First-principles data

Task: estimate the r2SCAN meta-GGA result for CoPd2Au (P4/mmm, no. 123).
Answer: field gradient Vzz (Co) -5.48 ×10²¹ V/m², field gradient's asymmetry (Co) 0.00, quadrupole coupling size (Co) 55.7 MHz, highest NQR line (Co) 11.9 MHz, field gradient Vzz (Pd) 1.82 ×10²¹ V/m² and field gradient's asymmetry (Pd) 0.00

Task: estimate the HSE06 hybrid DFT result for YPSe3S (P-1, no. 2).
Answer: calculated least direct gap 2.21 eV and calculated band gap with spin-orbit coupling 2.16 eV

Task: estimate the r2SCAN meta-GGA result for ZrPS (P4/nmm, no. 129).
Answer: nearest neighbours (P–P) 2.56 Å, nearest neighbours (Zr–P) 2.70 Å and nearest neighbours (Zr–S) 2.72 Å

Q: What does r2SCAN+rVV10 give for NaHgBi (F-43m)?
A: The nearest neighbours (Hg–Bi) is 3.06 Å and the nearest neighbours (Na–Bi) is 3.06 Å.

Task: estimate the r2SCAN meta-GGA result for La2Ni2Ga (P4/mbm, no. 127).
Answer: unscreened plasma energy of free electrons 3.73 eV, least unscreened plasma energy over polarisations 3.45 eV, lowest plasmon 12.28 eV, plasmonic quality −ε1/ε2 at 633 nm 0.07, sunlight absorbed by an opaque piece 38 % and daylight through a 10 nm film 21 %

Task: estimate the r2SCAN+U result for Rb2NaFeOF5 (I4mm).
Answer: quadrupole coupling size (O) 8.72 MHz and highest NQR line (O) 2.61 MHz

Task: estimate the r2SCAN meta-GGA result for BaRhZnIn2 (P4/mmm, no. 123).
Answer: colour CIELAB (L*) 76, colour CIELAB (a*) -2, colour CIELAB (b*) -7 and colour CIELAB (C*) 7

Task: estimate the r2SCAN+rVV10 result for BaSrCdSb2 (Cmc2_1, no. 36).
Answer: distance to the next valence band 0.00 eV

Q: What does r2SCAN meta-GGA give for fluorite-type LuH2?
A: The mean interband ε2 from 800 to 2500 nm is 0.00.

Task: estimate the r2SCAN meta-GGA result for ordered Hf1.5Zr0.5Pt (P4mm, no. 99).
Answer: absorption of a small sphere in water (400 to 700 nm) 14 μm²/μm³ and absorption of a small sphere in water (700 to 1350 nm) 5.0 μm²/μm³

Q: What does r2SCAN+rVV10 give for NiPtBi4 (P2/m, no. 10)?
A: The resistivity times mean free path along worst axis is 17.4 ×10⁻¹⁶ Ω m².

Q: What does r2SCAN meta-GGA give for La3NiFeS7 (P6_3, no. 173)?
A: The energy above hull is 0.0 meV/atom, the cohesive energy is 5.26 eV/atom and the density is 4.65 g/cm³.